Simulation summary

crystal	system	method	remark	ground-state intrinsic atomic orbital (IAO) charge on the silicon atom [e]
amorphous SiO₂ on an amorphous InGaZnO₄ substrate (structural model 2)	Si atom (bonded to 4 O at 1.58 to 1.79 Å; 5.2 Å from the defect's centre; 4.5 Å into the amorphous SiO2 from the interface) at an O vacancy with added 2 H (charge +4; 0.2 Å into the amorphous SiO2 from the interface) in a stack	HSE06 hybrid DFT	one small model of the interface; atoms move off their sites; the passivant doesn't stay bonded at the defect	1.86
Si₄O₅N₂-on-silicon system with (001) substrate orientation	Si atom (bonded to 4 O at 1.62 to 1.63 Å; 1.8 Å from the defect's centre; 4.2 Å into the amorphous Si4O5N2 from the interface) at an N vacancy (charge 0; spin moment 1 μB; 3.0 Å into the amorphous Si4O5N2 from the interface) in a stack	HSE06 hybrid DFT	one small model of the interface; atoms move off their sites	1.81
SiO₂-on-silicon system with (111) substrate orientation	Si atom (bonded to 4 O at 1.59 to 1.65 Å; 4.0 Å from the defect's centre; 2.2 Å into the amorphous SiO2 from the interface) at an O dangling bond (backed by one Si) (charge +1; 4.2 Å into the amorphous SiO2 from the interface) in a stack	HSE06 hybrid DFT	one small model of the interface; atoms move off their sites; the defect has rebonded away from its first site	1.84
HfO₂-on-silicon system with (001) substrate orientation	Si atom (bonded to 1 B at 2.08 Å and 3 Si at 2.32 to 2.37 Å; bonded to the added B; 1.9 Å into the Si from the interface) at a Si dangling bond (backed by two Si and one O) with B in place of the Si (charge 0; 0.9 Å into the Si from the interface) in a stack	HSE06 hybrid DFT	one small model of the interface	-0.01